DFT results

- Mg2AuAg [P4/mmm], neutral Ag vacancy, vs. pure elements, 32 atoms/cell: HSE06 (remark: doubtful: it includes the strain energy of another functional's geometry) formation energy 0.53 eV
- Ag4Zn2Ga5 (001) surface [C2/m], 6.3 Å thick layer: r2SCAN mean distance to the nearest neighbour 2.713 Å, distance between the film's outermost nuclei 4.959 Å, shortest distance between two atoms 2.682 Å
- In3As2Sb (110) surface [Cmc2_1], 8.6 Å thick layer: HSE06 calculated band gap 1.60 eV
- Rb2Cd2OSe2 [P-1]: SevenNet-0 (machine-learned potential) volume 28.9 Å³/atom
- Rb2PtC4N4 [Imma]: r2SCAN calculated widest gap near the Fermi level 2.629 eV, calculated gap between filled and empty levels 2.629 eV
- Ti4CN3 (110) surface [P2/c], 7.6 Å thick layer: optB88-vdW work function 3.14 eV
- HgSnSe [P3m1], substitutional Sb impurity at the Sn site, 1 out of 9: r2SCAN calculated gap between filled and empty levels 0.000 eV
- RbO8 [C2/m], (100) surface, 14.0 Å film: r2SCAN work function 4.95 eV
- In7GaSe5S3 [Pm], sheet, 1 layer: rVV10 cleavage energy 0.32 J/m2
- Ti6PdAu [Pm-3]: HSE06 density of states within about 0.4 eV of the Fermi level 0.798 states/eV per atom
- SrZn3 [R-3m], (11-20) surface, 4.3 Å film: PBEsol work function 3.55 eV
- Ba3Si2GeO9 [R-3m]: r2SCAN density 6.221 g/cm³, mean distance to the nearest neighbour 2.042 Å, lattice constant a 5.564 Å, lattice constant c 20.45 Å, mean distance from Si to its 6 nearest neighbours 1.853 Å, mean distance from Ge to its 6 nearest neighbours 1.890 Å